First-principles data

amorphous indium-gallium oxide (1:1 In:Ga), In atom (bonded to 5 O; 3.45 Å from the defect) at an O vacancy (charge 0; the missing O was bonded to 3 Ga; nearest metals Ga at 1.4 Å, Ga at 1.9 Å, Ga at 2.3 Å, In at 3.4 Å and Ga at 3.7 Å) by HSE06 on r2SCAN geometries (remark: such values missed their lab check, which had only other elements; a learned potential made the glass) → quadrupole coupling C_Q of ¹¹⁵In -155 MHz
gaseous Ga(OH)(Me-amd)2, name: bis(N,N'-dimethylacetamidinato)(hydroxo)gallium by G0W0@ωB97X-D3(BJ)//ωB97X-D3(BJ) (remark: not checked against measurements) → binding energy of occupied level 14 (counted from the highest, with levels of like energy grouped) 14.6 eV, binding energy of occupied level 15 (counted from the highest, with levels of like energy grouped) 14.7 eV, binding energy of occupied level 16 (counted from the highest, with levels of like energy grouped) 15.5 eV, binding energy of occupied level 17 (counted from the highest, with levels of like energy grouped) 16.1 eV, binding energy of occupied level 18 (counted from the highest, with levels of like energy grouped) 16.4 eV, binding energy of occupied level 19 (counted from the highest, with levels of like energy grouped) 17.1 eV
amorphous indium-gallium oxide (2:1 In:Ga), Ga atom (bonded to 5 O; 2.84 Å from the defect) at an O vacancy holding one H (charge +1; as H on metal; the missing O was bonded to 2 In and 2 Ga; nearest metals In at 1.9 Å, Ga at 2.0 Å, In at 2.1 Å, Ga at 2.9 Å and Ga at 3.6 Å) by LAK on r2SCAN geometries (remark: such values missed their lab check; a learned potential made the glass; includes a lasting rearrangement of the glass; the sign means little, as η is near 1) → quadrupole coupling C_Q of ⁷¹Ga -18.1 MHz
alpha-quartz GeO2 (P3121), F on O's site next to F on O's site, charge -1, spin 1/2, about C1 symmetry, nucleus: Ge with 3 O at 1.81 to 1.82 Å and 1 Ge at 2.67 Å, 2.67 Å from the atom with the most spin by DD-PBE0 on HSE06 geometries (remark: this charge is never the stable one) → quadrupole coupling eQVzz/h of ⁷³Ge 49.7 MHz, net spin on the atom (in its Voronoi cell) 0.294 electrons